Computed values

compound	symmetry	method	C44 [GPa]	polycrystalline Poisson's ratio ν (Hill average)	longitudinal sound velocity v_l (polycrystalline) [km s⁻¹]	shear sound speed (polycrystalline) [km s⁻¹]	Debye temperature Θ_D from the average sound velocity [K]
Sc3CoCu2	P4/mmm	MACE-MPA-0 (machine-learned potential)	42.26	0.291	5.211	2.831	368.5